DFT results

Rb2PbU3S8 (R3m) by r²SCAN+rVV10 → total magnetic moment per atom 0.43 μB per atom
CePd2Sn2 (P21/m) by r2SCAN → total magnetic moment per atom 0.00 μB per atom
Hf2ZrFe4Si4 (Immm) by r2SCAN → total magnetic moment per atom 0.00 μB per atom
Ba3Ti3O8 (P-1) by r²SCAN+U → total magnetic moment per atom 0.00 μB per atom
C24H28EuLiN8S4 (C2) by r²SCAN+rVV10 → total magnetic moment per atom 0.09 μB per atom
Li3CrCl6 (R-3) by r²SCAN+U → total magnetic moment per atom 0.30 μB per atom
SrRuF6 (P-1) by r2SCAN → total magnetic moment per atom 0.25 μB per atom
RbFePaO5 (C2/c) by r²SCAN+U → total magnetic moment per atom 0.00 μB per atom